Computed values

| crystal | symmetry | case | theory | remark | result | experimental value |
|---|---|---|---|---|---|---|
| In3Al2PSb4 | Cm | gallium atom occupying an indium lattice site (Ga(In)) (site 2 of 3), substitution level 1/9 | HSE06 hybrid DFT | - | theoretical largest spacing between adjacent energy levels near the Fermi level 0.830 eV; theoretical occupied-unoccupied gap 0.830 eV | - |
| ZrTiSn | - | (001)-oriented film, ca. 8 Å thick, in the ordered crystal's own setting | HSE12 | - | magnetic moment 0.68 μB per atom | - |
| TlMo2O2Cl7 | Pmmn | neutral chlorine vacancy (V(Cl)) (site 2 of 3), 24-atom supercell | PBEsol+DMFT | - | maximum long-time d-shell magnetic moment in the paramagnetic phase 0.917 μB; highest instantaneous on-site magnetic moment of the d electrons 1.725 μB | - |
| TaZnAl2 | P4/mmm | neutral tantalum-on-aluminum antisite defect (Ta(Al)), 32-atom supercell | HSE06 hybrid DFT | - | electronic density of states near the Fermi level (within about 0.4 eV) 0.307 states/eV per atom | - |
| MgZn5S2Se4 | Cm | neutral zinc vacancy (V(Zn)) (site 1 of 5), 24-atom supercell | rev-vdW-DF2 | doubtful | total magnetic moment per cell 0.270 μB; maximum local spin moment 0.063 μB | - |
| SrTiNiAs2 | I-4m2 | - | DFT (PBEsol) | - | VRH shear modulus G 31.76 GPa; Young's modulus E in the Hill approximation 83.08 GPa; ν (Hill average) 0.308; longitudinal acoustic velocity (polycrystalline average) 4.424 km/s; transverse elastic wave velocity in the polycrystal 2.331 km/s; elastic-constant Debye temperature TD 288.1 K | - |
| YBiO2Se | Cmcm | - | SG4 | - | direction-averaged hole mass mh (harmonic mean) 0.563 m₀; formation energy referenced to the I4/mmm phases of Bi2O2Se and Y2O2Se 15.48 meV per atom | - |
| La6IrSn2 | P-62m | (10-10) surface, 22.0 Å film | HISS | doubtful: it includes the strain energy of another functional's geometry | surface energy γ 0.74 J m-2 | - |
| InAlSe2 | C2/c | - | BLYP | - | CBM effective mass 0.29 m₀ | - |
| YFe2GeP | I4mm | (100) facet, 5.8 Å slab | PBEsol+DMFT | - | theoretical band-gap energy 0.00 eV | - |
| Ba3AlO | Pm-3m | - | DFT (PBEsol) | - | heat of formation -1.11 eV/atom | - |
| HfTa2Zr3GaBi2 | Amm2 | - | DFT (PBEsol) | - | electronic density of states near the Fermi level (within about 0.4 eV) 0.689 states/eV per atom | - |
| CaNiSi2 | C2/c | lead atom occupying a silicon lattice site (Pb(Si)) (4-fold site), substitution level 1/16 | HSE06 hybrid DFT | - | electronic density of states near the Fermi level (within about 0.4 eV) 0.323 states/eV per atom | - |
| YScAg4 | P4/mmm | (110) surface, 10.1 Å film | r2SCAN+rVV10 | - | theoretical band-gap energy 0.00 eV | - |
| Ti7TaC4 | R3m | neutral nitrogen in an interstitial position (N(i)), 24-site supercell, all Δμ = 0 relative to the elemental phases | MACE-MPA-0 (machine-learned potential) | - | formation energy E_f -3.76 eV | - |
| tantalum(IV) selenide | P-6m2 | gallium atom occupying a tantalum lattice site (Ga(Ta)) (site 1 of 3), 6.25% Ga-doped | r2SCAN+D3(BJ) | - | electronic density of states near the Fermi level (within about 0.4 eV) 0.561 states/eV per atom | - |
| In5N3P2 | R3m | (11-20) surface, 7.5 Å film | r2SCAN+D3(BJ)-ATM | - | surface energy γ 0.81 J m-2 | - |
| Cu6MnWSe8 | P-4m2 | neutral selenium interstitial (Se(i)), 32-atom supercell | r2SCAN+rVV10 | - | theoretical occupied-unoccupied gap 0.000 eV | - |
| silver(II) trifluoromethanesulfonate | P-1 | 2D form, number of layers: 1 | r2SCAN+D3(BJ) | - | heat of formation -1.37 eV/atom | - |
| Cd4ZnSe5 | R3m | - | DFT (PBEsol) | - | CBM effective mass 0.05 m₀ | - |
| ZrPtSSe3 | Pm | 2D form, 3 ML | r2SCAN+D3(BJ) | doubtful | E_vac − E_CBM 4.84 eV | - |
| CrRu2Sn | R-3m | gallium atom occupying a tin lattice site (Ga(Sn)), substitution level 1/8 | r2SCAN meta-GGA | - | substitutional energy -0.34 eV | - |
| 2H-copper aluminum dioxide | - | selenium atom occupying an oxygen lattice site (Se(O)), substitution level 1/16 | DFT (PBEsol) | - | substitutional energy 5.69 eV | - |
| V2Pd5 | C2/c | - | TASK | - | magnetic moment 0.65 μB per atom | - |
| Pd2Ni3GeSi3 | Amm2 | - | r2SCAN meta-GGA | - | electronic density of states near the Fermi level (within about 0.4 eV) 0.347 states/eV per atom | - |
| 1T-titanium(IV) telluride | P-3m1 | - | r2SCAN+D3(BJ) | - | cell length a 3.779 Å; lattice parameter c 6.549 Å | a = 3.77, c = 6.49 Å (hexagonal) |
| KAuCdSe2 | P-1 | barium atom occupying a potassium lattice site (Ba(K)), substitution level 1/6 | DFT (PBEsol) | - | theoretical largest spacing between adjacent energy levels near the Fermi level 1.256 eV; theoretical occupied-unoccupied gap 0.000 eV | - |
| FeCoPt2 | I4/mmm | neutral cobalt-on-iron antisite defect (Co(Fe)), 32-site supercell, all Δμ = 0 relative to the elemental phases | SOGGA11 | doubtful: it includes the strain energy of another functional's geometry | formation energy E_f 0.41 eV | - |
| La2H4BrCl | P2/m | - | r2SCAN+D3(BJ) | - | heat of formation -1.42 eV/atom | - |
| MgLaPd | P-62m | neutral La-on-Mg antisite, 27-atom cell | HSE06 hybrid DFT | - | electronic density of states near the Fermi level (within about 0.4 eV) 0.619 states/eV per atom | - |
| antiperovskite K3OI | - | bromine atom occupying an iodine lattice site (Br(I)), substitution level 1/7 | DFT (PBEsol) | - | cell length a 5.228 Å; average of the 12 shortest interatomic distances from the doping site 3.659 Å; relative variation of the volume per atom -0.829 % | - |
| In4P3As | I2_12_12_1 | germanium atom occupying an arsenic lattice site (Ge(As)), substitution level 1/4 | HSE06 hybrid DFT | - | theoretical occupied-unoccupied gap 0.000 eV; maximum local spin moment 0.240 μB | - |